Relaxed structures from a DFT study of the reaction Al-O + H2 → Al-H + H-O of one molecule with one Al-O bond in amorphous Al2SiO5

They can include metastable forms, forms that only their symmetry keeps from distorting, and reference structures, such as a clean host or a free molecule. Many lattices were held, and may come from another functional. Learned potentials proposed many of the starting structures, and made any amorphous part.

A cell of the film after the gas was taken out (28 Al, 70 O and 14 Si atoms), relaxed in r2SCAN+rVV10:
112
Lattice="11.0831 -0.0884 0.2983 -0.0924 10.9986 0.2826 0.3009 0.2823 11.0026" pbc="T T T"
O 2.845 7.291 0.79
Si 1.638 8.366 0.789
O 4.753 0.019 0.963
O 0.134 1.482 0.958
Si 4.153 6.338 0.955
O 0.256 7.709 1.228
Al 6.757 7.759 1.261
Al 9.549 1.329 1.42
Al 1.669 1.971 1.409
O 8.909 10.681 1.353
O 9.474 4.874 1.742
O 5.321 7.071 1.768
O 8.416 7.832 1.849
O 2.008 9.579 1.777
O 7.105 3.271 1.881
O 3.817 5.083 1.884
Al 9.854 6.769 1.884
O 6.578 9.374 2.084
O 1.803 3.539 2.299
Al 8.329 9.494 2.445
O 4.41 2.616 2.582
Si 5.466 10.488 2.559
Si 3.392 3.829 2.719
O 6.475 0.665 2.853
Al 8.531 3.867 2.857
O 2.099 0.935 2.95
O 9.203 2.15 2.993
Al 6.066 2.328 2.954
Al 2.676 10.237 3.207
O 4.336 9.913 3.503
O 9.795 6.63 3.646
Al 0.986 4.224 3.854
O 7.689 5.024 3.883
O 1.275 5.913 4.016
O 8.812 9.845 4.037
O 3.128 4.099 4.303
Al 0.102 7.108 4.335
O 0.754 2.511 4.421
O 10.093 4.069 4.394
O 0.079 8.838 4.434
Si 1.441 0.906 4.541
Al 10.062 2.219 4.571
O 6.586 2.796 4.602
O 10.861 0.319 4.785
O 2.114 10.291 4.941
Al 9.092 5.547 4.958
Si 10.048 9.825 5.029
O 5.29 6.04 5.112
Al 6.575 4.612 5.22
Al 3.909 4.929 5.599
Al 7.148 1.625 5.817
O 4.001 8.233 5.792
O 6.749 8.273 5.755
O 8.938 1.948 5.94
O 10.206 6.486 6.04
O 6.845 10.926 5.971
O 1.914 1.23 6.106
Si 5.352 7.426 6.072
Al 2.568 9.081 6.217
O 7.882 5.131 6.307
O 5.2 3.973 6.364
Si 7.445 9.552 6.478
O 9.203 9.673 6.511
O 2.708 5.298 6.701
O 1.194 8.124 6.896
O 6.697 2.181 7.42
Si 1.149 1.213 7.514
O 5.43 6.924 7.602
Al 10.634 6.994 7.636
Al 9.249 2.221 7.668
Si 5.674 3.389 7.849
O 2.743 9.848 7.832
O 11.113 2.339 7.887
O 0.469 5.678 8.006
O 0.26 10.777 8
Al 8.053 5.159 8.107
Si 2.115 5.535 8.138
O 7.433 9.394 8.092
O 9.302 3.869 8.233
Al 1.141 9.155 8.434
Al 9.585 10.1 8.42
O 8.925 6.65 8.478
O 9.016 0.748 8.557
O 4.289 3.04 8.604
O 6.524 4.495 8.611
O 2.125 1.464 8.756
O 10.524 8.402 8.777
Al 11.032 3.923 8.858
O 1.948 4.028 8.898
O 2.827 6.72 8.912
Al 4.555 7.037 9.098
Si 2.927 2.736 9.41
Al 3.508 9.988 9.394
O 4.422 0.452 9.485
O 4.84 8.814 9.482
Al 6.55 9.286 9.586
Al 9.054 7.846 9.873
O 9.104 9.676 10.102
O 1.96 9.279 10.167
Al 8.653 0.314 10.354
O 6.775 10.864 10.434
Si 5.559 0.854 10.534
O 10.776 4.175 10.539
O 4.949 6.148 10.509
O 7.302 7.984 10.509
O 6.098 2.351 10.575
O 8.169 4.776 10.6
O 8.782 2.046 11.007
O 2.979 2.561 10.993
O 9.896 6.755 10.985
Al 7.464 3.26 11.12
Si 9.652 5.138 11.098

A cell of the film with the gas or its products, at a minimum along the reaction's path (28 Al, 2 H, 70 O and 14 Si atoms), relaxed in r2SCAN+rVV10:
114
Lattice="11.0831 -0.0884 0.2983 -0.0924 10.9986 0.2826 0.3009 0.2823 11.0026" pbc="T T T"
O 2.659 7.146 0.781
Si 1.576 8.349 0.787
O 0.118 1.514 0.944
O 4.725 0.059 0.972
Si 4.064 6.346 0.953
O 0.142 7.814 1.231
Al 6.676 7.798 1.231
O 8.907 10.677 1.326
Al 9.532 1.331 1.395
Al 1.66 1.994 1.388
O 9.447 4.894 1.72
O 5.16 7.252 1.686
O 8.336 7.821 1.822
O 2.061 9.516 1.776
O 7.083 3.306 1.866
Al 9.788 6.786 1.864
O 3.914 5.106 1.962
O 6.559 9.415 2.061
O 1.82 3.569 2.266
Al 8.309 9.49 2.414
O 4.391 2.624 2.637
Si 5.461 10.529 2.557
Si 3.387 3.851 2.743
O 6.489 0.7 2.828
O 2.081 0.921 2.905
Al 6.063 2.355 2.947
Al 8.522 3.886 2.853
O 9.155 2.142 2.958
Al 2.687 10.237 3.193
O 4.349 9.967 3.529
O 9.732 6.663 3.632
Al 0.965 4.235 3.829
O 7.649 5.053 3.856
O 1.23 5.94 3.896
O 8.779 9.823 4.015
O 0.707 2.486 4.298
O 3.059 4.124 4.325
O 10.029 4.07 4.328
Al 0.068 7.121 4.282
O 0.052 8.842 4.437
Si 1.397 0.898 4.489
Al 10.019 2.21 4.521
O 6.59 2.819 4.592
O 10.819 0.309 4.754
Al 9.059 5.562 4.933
O 2.089 10.302 4.921
Si 10.008 9.819 5.014
O 5.263 6.058 5.112
Al 6.553 4.633 5.199
Al 3.889 4.949 5.602
O 6.712 8.289 5.742
Al 7.141 1.643 5.801
O 3.97 8.256 5.782
O 8.932 1.958 5.924
H 0.735 3.922 5.936
H 0.722 4.672 5.909
O 6.824 10.948 5.943
O 10.222 6.461 6.016
O 1.839 1.265 6.06
Si 5.317 7.446 6.072
Al 2.538 9.101 6.212
O 5.179 3.973 6.34
O 7.86 5.153 6.284
Si 7.404 9.57 6.462
O 9.164 9.676 6.5
O 2.754 5.41 6.737
O 1.168 8.143 6.891
O 6.705 2.209 7.408
Si 1.119 1.222 7.492
O 5.396 6.958 7.607
Al 10.615 7.019 7.613
Al 9.216 2.237 7.66
Si 5.663 3.407 7.829
O 2.715 9.867 7.831
O 11.08 2.339 7.905
O 0.456 5.719 8.021
O 0.236 10.786 7.991
Al 8.035 5.179 8.083
O 7.369 9.421 8.072
O 9.291 3.896 8.204
Si 2.103 5.588 8.159
O 8.899 6.675 8.443
Al 1.116 9.162 8.435
Al 9.562 10.113 8.405
O 8.987 0.758 8.543
O 4.279 3.051 8.58
O 6.5 4.527 8.584
O 2.119 1.484 8.712
Al 11.017 3.945 8.844
O 10.495 8.42 8.766
O 1.939 4.053 8.869
O 2.789 6.777 8.945
Al 4.528 7.056 9.11
Si 2.913 2.752 9.38
Al 3.471 10.003 9.401
O 4.388 0.467 9.49
O 4.8 8.828 9.506
Al 6.512 9.305 9.575
Al 9.015 7.855 9.853
O 9.05 9.681 10.075
O 1.927 9.286 10.172
Al 8.619 0.322 10.338
O 6.739 10.881 10.43
Si 5.527 0.876 10.534
O 10.759 4.186 10.525
O 4.884 6.137 10.518
O 7.257 7.986 10.482
O 6.072 2.372 10.562
O 8.153 4.78 10.57
O 8.752 2.05 10.995
O 2.959 2.577 10.963
O 9.868 6.766 10.959
Al 7.443 3.273 11.113
Si 9.631 5.149 11.078

A cell of the film with the gas or its products, at a minimum along the reaction's path (28 Al, 2 H, 70 O and 14 Si atoms), relaxed in r2SCAN+rVV10:
114
Lattice="11.0831 -0.0884 0.2983 -0.0924 10.9986 0.2826 0.3009 0.2823 11.0026" pbc="T T T"
O 2.971 7.189 0.873
Si 1.745 8.263 0.876
Si 4.308 6.257 0.997
O 0.383 7.572 1.343
Al 6.853 7.812 1.308
O 4.634 10.916 1.284
O 8.799 10.88 1.324
Al 9.37 1.56 1.412
O 11.055 1.567 1.415
Al 1.585 1.952 1.473
O 6.851 3.434 1.689
O 9.12 5.11 1.654
O 5.486 6.983 1.8
O 4.082 4.95 1.903
Al 9.873 6.848 1.922
O 8.518 7.977 1.909
O 2.106 9.479 1.861
O 6.587 9.371 2.143
O 2.008 3.489 2.275
Al 8.333 9.668 2.449
O 4.435 2.391 2.611
Si 5.481 10.492 2.603
Si 3.567 3.699 2.693
Al 8.178 4.051 2.658
O 6.584 0.658 2.776
Al 6.121 2.301 2.878
O 2.014 0.892 2.991
O 8.911 2.42 2.988
Al 2.696 10.231 3.293
O 10.755 4.073 3.368
H 10.431 5.005 3.38
O 4.38 9.994 3.617
O 9.88 6.439 3.697
Al 1.31 4.194 3.832
O 7.718 5.012 4.036
O 8.881 9.903 4.032
O 3.24 4.045 4.28
O 1.379 5.881 4.282
Al 0.147 7.055 4.437
O 0.071 8.778 4.395
O 0.698 2.54 4.464
Al 10.004 2.752 4.463
Si 1.377 0.911 4.594
O 6.505 2.813 4.57
O 10.92 0.224 4.965
O 2.142 10.259 5.009
Si 10.087 9.802 5.059
Al 8.975 5.628 5.211
O 5.271 6.005 5.157
Al 6.537 4.569 5.332
H 9.799 4.179 5.462
Al 3.898 4.903 5.646
Al 7.147 1.583 5.731
O 8.916 2.032 5.828
O 6.775 8.207 5.795
O 4.035 8.194 5.927
O 6.888 10.875 5.87
O 1.972 1.271 6.115
O 10.128 6.631 6.115
Si 5.386 7.368 6.15
Al 2.588 9.065 6.275
O 5.193 3.99 6.484
O 7.723 5.215 6.498
Si 7.452 9.527 6.477
O 9.197 9.623 6.53
O 2.692 5.171 6.768
O 1.204 8.11 6.956
O 6.522 1.999 7.319
Si 1.167 1.236 7.498
Al 9.341 2.277 7.537
O 5.494 6.823 7.672
Al 10.631 7.021 7.717
O 11.153 2.383 7.872
Si 5.625 3.219 7.885
O 2.738 9.836 7.895
O 0.473 5.687 8.05
O 0.27 10.805 7.987
O 7.375 9.427 8.091
O 9.318 3.883 8.23
Si 2.114 5.488 8.195
Al 8.022 5.144 8.328
Al 9.595 10.183 8.39
O 9.007 0.839 8.472
O 8.931 6.683 8.544
Al 1.134 9.178 8.47
O 4.221 2.994 8.649
O 2.079 1.434 8.79
O 6.61 4.116 8.814
O 10.516 8.469 8.799
Al 11.012 3.937 8.918
O 1.898 4.006 9.002
O 2.875 6.648 8.957
Al 4.586 6.999 9.142
O 4.361 0.4 9.54
Si 2.869 2.684 9.469
O 4.855 8.77 9.52
Al 3.503 9.918 9.454
Al 6.544 9.325 9.606
Al 9.068 7.969 9.874
O 9.097 9.807 10.076
O 1.994 9.183 10.246
Al 8.599 0.461 10.294
O 8.127 4.979 10.413
O 6.744 10.917 10.425
O 5.065 6.098 10.524
Si 5.487 0.822 10.589
O 10.692 4.285 10.588
O 7.348 8.069 10.555
O 5.93 2.332 10.663
Al 7.255 3.443 10.816
O 8.643 2.228 10.918
O 2.894 2.449 11.04
Si 9.582 5.323 11.026
O 9.964 6.913 10.975

A cell of the film after the reaction (28 Al, 2 H, 70 O and 14 Si atoms), relaxed in r2SCAN+rVV10:
114
Lattice="11.0831 -0.0884 0.2983 -0.0924 10.9986 0.2826 0.3009 0.2823 11.0026" pbc="T T T"
O 2.928 7.199 0.87
Si 1.712 8.28 0.866
Si 4.284 6.298 0.991
O 0.349 7.596 1.339
Al 6.837 7.822 1.281
O 8.894 10.845 1.329
O 4.648 10.97 1.264
Al 9.379 1.526 1.45
O 11.061 1.748 1.484
Al 1.641 1.951 1.465
O 9.133 5.09 1.629
O 6.887 3.43 1.728
O 5.439 7.061 1.794
O 2.081 9.507 1.842
O 4.09 4.986 1.898
Al 9.862 6.807 1.947
O 8.504 7.948 1.865
O 6.614 9.405 2.096
O 2.009 3.516 2.252
H 10.875 3.603 2.397
Al 8.366 9.625 2.427
O 4.441 2.436 2.612
Si 5.496 10.509 2.573
Si 3.566 3.742 2.692
Al 8.241 4.046 2.687
O 6.582 0.676 2.772
Al 6.124 2.316 2.906
O 2.038 0.907 2.973
O 8.906 2.374 3.018
O 10.715 4.018 3.266
Al 2.704 10.233 3.276
O 4.389 9.982 3.569
O 9.799 6.532 3.711
Al 1.273 4.228 3.803
O 7.693 5.027 4.002
O 8.891 9.887 4.014
O 1.347 5.901 4.233
O 3.216 4.087 4.266
Al 0.109 7.063 4.396
O 0.099 8.795 4.423
O 0.727 2.565 4.473
Al 10.017 2.688 4.478
Si 1.396 0.926 4.584
O 6.522 2.819 4.582
O 10.921 0.258 4.897
Si 10.099 9.815 5.042
O 2.153 10.287 4.994
Al 8.989 5.649 5.133
O 5.267 6.037 5.143
H 9.84 4.174 5.349
Al 6.536 4.594 5.309
Al 3.887 4.938 5.625
Al 7.155 1.605 5.747
O 8.931 2.018 5.849
O 6.772 8.24 5.783
O 4.029 8.227 5.898
O 6.885 10.9 5.876
O 1.964 1.268 6.118
O 10.148 6.598 6.108
Si 5.379 7.402 6.128
Al 2.578 9.081 6.268
O 5.17 3.992 6.428
O 7.751 5.228 6.444
Si 7.462 9.55 6.463
O 9.206 9.654 6.51
O 2.685 5.205 6.752
O 1.209 8.119 6.961
O 6.548 2.048 7.332
Si 1.155 1.239 7.497
Al 9.325 2.278 7.56
O 5.488 6.867 7.651
Al 10.63 7.023 7.7
O 11.145 2.389 7.873
Si 5.618 3.271 7.852
O 2.728 9.857 7.887
O 0.253 10.812 7.982
O 0.474 5.699 8.053
O 7.414 9.451 8.085
O 9.308 3.893 8.221
Si 2.115 5.506 8.186
Al 8.011 5.16 8.27
Al 9.574 10.177 8.39
O 9.011 0.842 8.501
O 8.924 6.682 8.531
Al 1.124 9.187 8.463
O 4.218 3.001 8.615
O 6.55 4.245 8.72
O 2.07 1.438 8.789
O 10.501 8.474 8.778
Al 11.01 3.949 8.9
O 1.903 4.016 8.986
O 2.88 6.659 8.953
Al 4.591 7.018 9.128
Si 2.875 2.694 9.444
Al 3.499 9.941 9.443
O 4.376 0.421 9.519
O 4.855 8.796 9.503
Al 6.548 9.338 9.588
Al 9.065 7.96 9.867
O 9.102 9.797 10.087
O 1.981 9.204 10.235
Al 8.622 0.444 10.31
O 8.115 4.939 10.412
O 6.758 10.927 10.421
O 5.058 6.138 10.526
O 7.336 8.067 10.528
Si 5.507 0.85 10.559
O 5.965 2.363 10.608
O 10.689 4.275 10.574
Al 7.3 3.421 10.914
O 8.659 2.195 10.972
O 2.91 2.448 11.016
Si 9.572 5.315 11.001
O 9.963 6.897 10.951
